With ωB97M-V/C-PCM//B3LYP-D4, we obtain for OH⁻-induced Si–Si bond breaking in SiH(OSiH3)(SiH3)–SiH3 in water (cluster model for native silicon oxide) (3 extra explicit H2O, [etchant] = 1 M, associative pathway) (remark: this method missed its lab check; in ωB97M-V/SMD it lies below a neighboring minimum, so is no barrier from that side) a ΔG‡(TS1) vs. separated reactants (Si–O formation + H transfer, 25 °C) of 31.0 kJ mol⁻¹.
With DLPNO-CCSD(T)/CBS//B3LYP-D4 plus ωB97M-V/SMD solvation, we obtain for the aqueous cleavage of the Si-O bond of Si(CH3)3-OSi(OH)3 (a cluster model of a silylated oxide or low-k film) by HF (3 extra explicit H2O, [etchant] = 1 M, associative pathway) (remark: this method missed its lab check; in ωB97M-V/SMD it lies below a neighboring minimum, so is no barrier from that side) a Gibbs free energy of the first transition state (Si-F bond formation and 2 H transfers) relative to the separated reactants at 25 °C of 116.4 kJ mol⁻¹ and a ΔG(separated reactants → TS2) for Si–O bond cleavage with 2 transfers of H at 25 °C of 116.0 kJ mol⁻¹.
With ωB97M-V/SMD//B3LYP-D4, we obtain for Si–Si bond rupture on H₂O attack in aqueous medium (silicon represented by the cluster SiH2(OH)–SiF3) (associative mechanism, in pure water, 3 extra water molecules treated explicitly) (remark: this method missed its lab check; in ωB97M-V/SMD it lies below a neighboring minimum, so is no barrier from that side; the vibrations don't confirm a saddle) a Gibbs free energy change at 25 °C from the separated reactants to transition state 1 (Si-O bond-forming step) of 22.3 kJ mol⁻¹.
With PBE0-D3(BJ)/SMD//B3LYP-D4, we obtain for Si–O scission by HF2⁻(aq) in the SiF3-OGe(OH)3 cluster representing the oxide of SiGe (3 extra explicit H2O, [etchant] = 1 M, associative pathway) (remark: this method missed its lab check; no saddle was found, so a constrained structure stands in for it) a Gibbs free energy change at 25 °C from the separated reactants to transition state 1 (Si-F bond-forming step) of 13.6 kJ mol⁻¹.
Calculations on the aqueous cleavage of the B-O bond of B(OH)2-OSi(OH)3 (a cluster model of borosilicate glass) by H2O2 (keeping its O-O bond) (3 extra explicit H2O, [etchant] = 1 M, associative pathway) with r²SCAN-D4/SMD//B3LYP-D4 (remark: this method missed its lab check; in ωB97M-V/SMD it lies below a neighboring minimum, so is no barrier from that side) yield a ΔG‡(TS1) vs. separated reactants (B–O formation + H transfer, 25 °C) of 31.3 kJ mol⁻¹.
Calculations on the Si-H cleavage reaction between the OH⁻ anion and SiGe in aqueous media (cluster model: Si(GeH3)F2-H) (3 extra explicit H2O, [etchant] = 1 M, associative pathway) with r²SCAN-D4/SMD//B3LYP-D4 (remark: this method missed its lab check; no saddle was found, so a constrained structure stands in for it) yield a ΔG‡(TS1) vs. separated reactants (Si–O formation + H transfer, 25 °C) of 36.1 kJ mol⁻¹.
With LC-ωPBE-D3(BJ)/SMD//B3LYP-D4, we obtain for the Si–C bond-breaking reaction between H2O and the organosilicate low-k model compound Si(OH)3-CH3 in the aqueous phase (associative mechanism, in pure water, 3 extra water molecules treated explicitly) (remark: this method missed its lab check; in ωB97M-V/SMD it lies below a neighboring minimum, so is no barrier from that side) a Gibbs free energy of the first transition state (Si-O bond formation and 2 H transfers) relative to the separated reactants at 25 °C of 109.9 kJ mol⁻¹.
With r²SCAN-D4/SMD//B3LYP-D4, we obtain for the aqueous cleavage of the Ge-O bond of GeF3-OSiH3 (a cluster model of SiGe's oxide) by HF (3 further explicit waters, etchant at 1 mol/L, associative path) (remark: this method missed its lab check; no saddle was found, so a constrained structure stands in for it; in ωB97M-V/SMD it lies below a neighboring minimum, so is no barrier from that side) a Gibbs free energy change at 25 °C from the separated reactants to transition state 1 (Ge-O bond-forming step) of 29.2 kJ mol⁻¹.
With ωB97M-V/C-PCM//B3LYP-D4, we obtain for the wet-etch step in which aqueous F⁻ breaks the Si-O bond of the SiO2 cluster model SiF3-OSi(OSiH3)3 (3 extra explicit H2O, [etchant] = 1 M, associative pathway) (remark: this method missed its lab check; no saddle was found, so a constrained structure stands in for it) a Gibbs free energy change at 25 °C from the separated reactants to transition state 1 (Si-F bond-forming step) of 33.6 kJ mol⁻¹.
Calculations on the aqueous cleavage of the Si-N bond of Si(NH2)2-NH in the ring Si(NH2)2NH(SiH2NH)2 (a cluster model of silicon nitride) by F⁻ (3 extra explicit H2O, [etchant] = 1 M, associative pathway) with PBE0-D3(BJ)/SMD//B3LYP-D4 (remark: this method missed its lab check; in ωB97M-V/SMD it lies below a neighboring minimum, so is no barrier from that side) yield a Gibbs free energy change at 25 °C from the separated reactants to transition state 1 (Si-F bond-forming step) of 54.7 kJ mol⁻¹.
With LC-ωPBE-D3(BJ)/SMD//B3LYP-D4, we obtain for OH⁻-induced rupture of the Si–H bond of SiH2F-H in aqueous media (3 extra explicit H2O, [etchant] = 1 M, associative pathway) (remark: this method missed its lab check; no saddle was found, so a constrained structure stands in for it; in ωB97M-V/SMD it lies below a neighboring minimum, so is no barrier from that side) a ΔG‡(TS1) vs. separated reactants (Si–O formation + H transfer, 25 °C) of 30.9 kJ mol⁻¹.
With PBE0-D3(BJ)/SMD//B3LYP-D4, we obtain for the aqueous cleavage of the In-As bond of In(OH)2(H2O)-AsH2 (a cluster model of InAs) by H2SO4 (3 further explicit waters, etchant at 1 mol/L, its parts already together, a path on which the metal first binds the new group) (remark: this method missed its lab check; a structure keeps a stray imaginary mode; includes the metal's uptake of water; the metal may hold too few waters) a Gibbs free energy change at 25 °C from the separated reactants to transition state 1 (In-O bond-forming step) of -57.4 kJ mol⁻¹.